First-principles data

Crystal; Space group; System; Functional; Remark; Result
MnAgBr2; R3m; -; GGA-PBE; -; "density of electronic states g(E) within roughly 0.2 eV on either side of the Fermi level 0.444 states/eV per atom; ⟨v_F⟩ 1.635 10⁵ m/s; spin polarization near E_F -78.72 %; max. atomic spin moment m_s 3.910 μ_B"
LiAu2Sb2; I4/mmm; at a pressure of 2 GPa; GGA-PBEsol; -; density of electronic states g(E) within roughly 0.2 eV on either side of the Fermi level 0.392 states/eV per atom
La2MnSiO6; P4/mmm; -; GGA-PBE; -; "density of electronic states g(E) within roughly 0.2 eV on either side of the Fermi level 0.213 states/eV per atom; spin polarization near E_F -67.64 %; max. atomic spin moment m_s 2.637 μ_B"
AgWO3; Pm-3m; -; r²SCAN; -; density of electronic states g(E) within roughly 0.2 eV on either side of the Fermi level 0.223 states/eV per atom
Cr3FeSi4; R3; under biaxial strain of +2.4% in the (0001) plane; GGA-PBE; -; "density of electronic states g(E) within roughly 0.2 eV on either side of the Fermi level 0.759 states/eV per atom; spin polarization near E_F -10.14 %; max. atomic spin moment m_s 0.910 μ_B; average in-plane normal stress (+ tensile, − compressive) 8.665 GPa"
Y2CuO4; I4/mmm; at 4 GPa; LDA; doubtful; density of electronic states g(E) within roughly 0.2 eV on either side of the Fermi level 0.097 states/eV per atom
delta′-Ti2N; I41/amd; -; GGA-PBEsol; -; density of electronic states g(E) within roughly 0.2 eV on either side of the Fermi level 0.423 states/eV per atom
ZrTiTa2Si2; Amm2; at a pressure of 9 GPa; r²SCAN; -; density of electronic states g(E) within roughly 0.2 eV on either side of the Fermi level 0.709 states/eV per atom
tetragonal LaC2; I4/mmm; -; GGA-PBE; -; "density of electronic states g(E) within roughly 0.2 eV on either side of the Fermi level 0.336 states/eV per atom; ⟨v_F⟩ 7.174 10⁵ m/s"
InSbPAs; Pmm2; -; PBE+D3(BJ); -; density of electronic states g(E) within roughly 0.2 eV on either side of the Fermi level 0.290 states/eV per atom
HfAgGa2; P4/mmm; under biaxial strain of -3% in the (001) plane; revTPSS; -; "density of electronic states g(E) within roughly 0.2 eV on either side of the Fermi level 0.322 states/eV per atom; ⟨v_F⟩ 7.147 10⁵ m/s"
Cu2NiSn; Cmcm; +1% biaxial strain in (001), no Poisson relaxation; LDA; -; "density of electronic states g(E) within roughly 0.2 eV on either side of the Fermi level 0.435 states/eV per atom; E_strained − E_unstrained 2.515 meV per atom; average in-plane normal stress (+ tensile, − compressive) 3.260 GPa"
FePt2Ni; Pmmm; -; GGA-PBEsol; -; "density of electronic states g(E) within roughly 0.2 eV on either side of the Fermi level 1.085 states/eV per atom; ⟨v_F⟩ 3.116 10⁵ m/s; spin polarization near E_F -28.08 %; max. atomic spin moment m_s 2.934 μ_B"
Ge2SiC; Pmm2; at a pressure of 12 GPa; GGA-PBEsol; -; density of electronic states g(E) within roughly 0.2 eV on either side of the Fermi level 0.136 states/eV per atom
PtTi3SiGe3; Pm; same cell size and shape as PtNi3SiGe3; vdW-DF2; -; density of electronic states g(E) within roughly 0.2 eV on either side of the Fermi level 0.783 states/eV per atom
GaInY2N4; P4/mmm; -; r²SCAN; doubtful; density of electronic states g(E) within roughly 0.2 eV on either side of the Fermi level 0.029 states/eV per atom
Ta2VC3; Immm; -; GGA-PBEsol; -; density of electronic states g(E) within roughly 0.2 eV on either side of the Fermi level 0.426 states/eV per atom
Mn3FeGe4; R3; at a pressure of 4 GPa; GGA-PBEsol; -; "density of electronic states g(E) within roughly 0.2 eV on either side of the Fermi level 0.560 states/eV per atom; spin polarization near E_F -49.36 %; max. atomic spin moment m_s 2.046 μ_B"
TiNi5; F-43m; same cell size and shape as ZrNi5; LDA; -; density of electronic states g(E) within roughly 0.2 eV on either side of the Fermi level 1.137 states/eV per atom
Sr2ZrRuO6; I4/m; -; optB86b-vdW; -; "density of electronic states g(E) within roughly 0.2 eV on either side of the Fermi level 0.268 states/eV per atom; spin polarization near E_F -92.12 %; max. atomic spin moment m_s 1.385 μ_B"
PdCuSn8; C222; same cell size and shape as PdAuSn8; GGA-PBE; -; density of electronic states g(E) within roughly 0.2 eV on either side of the Fermi level 0.424 states/eV per atom
AuAg3; Pmmn; -; LAK; -; density of electronic states g(E) within roughly 0.2 eV on either side of the Fermi level 0.225 states/eV per atom
Mo; -; uniaxial [111] strain of +1.2%; PW91; -; "density of electronic states g(E) within roughly 0.2 eV on either side of the Fermi level 0.623 states/eV per atom; ⟨v_F⟩ 8.080 10⁵ m/s"
rocksalt CdTe; -; -; GGA-PBE; -; "density of electronic states g(E) within roughly 0.2 eV on either side of the Fermi level 0.441 states/eV per atom; ⟨v_F⟩ 5.404 10⁵ m/s; energy relative to zinc blende 179.9 meV per atom"
RuMo4; I4/mmm; at a pressure of 4.5 GPa; LDA; -; density of electronic states g(E) within roughly 0.2 eV on either side of the Fermi level 0.874 states/eV per atom
TiPt3Si3Ge; Pm; uniaxial [010] strain of +2%; GGA-PBE; -; density of electronic states g(E) within roughly 0.2 eV on either side of the Fermi level 0.543 states/eV per atom
AuAg7InSn; Pm; -; r²SCAN; -; density of electronic states g(E) within roughly 0.2 eV on either side of the Fermi level 0.295 states/eV per atom
Fe2Pt3PdNi2; Pmm2; -; WC; -; "density of electronic states g(E) within roughly 0.2 eV on either side of the Fermi level 0.881 states/eV per atom; spin polarization near E_F -53.95 %; max. atomic spin moment m_s 3.150 μ_B"
B31 NiSi; -; under biaxial strain of +1.2% in the (100) plane; GGA-PBE; -; "density of electronic states g(E) within roughly 0.2 eV on either side of the Fermi level 0.293 states/eV per atom; E_strained − E_unstrained 2.875 meV per atom; average in-plane normal stress (+ tensile, − compressive) 3.311 GPa"
TaNb2CN2; Immm; -; GGA-PBEsol; -; density of electronic states g(E) within roughly 0.2 eV on either side of the Fermi level 0.425 states/eV per atom
L12 Mg3Sn; -; -; GGA-PBE; -; density of electronic states g(E) within roughly 0.2 eV on either side of the Fermi level 0.407 states/eV per atom
ScNbNi2; Pm; uniaxial strain ∥ [100]: +2.4%, transverse dimensions constant; GGA-PBEsol; -; "density of electronic states g(E) within roughly 0.2 eV on either side of the Fermi level 0.807 states/eV per atom; ⟨v_F⟩ 1.940 10⁵ m/s; E_strained − E_unstrained 3.833 meV per atom; tension-positive uniaxial stress 3.555 GPa"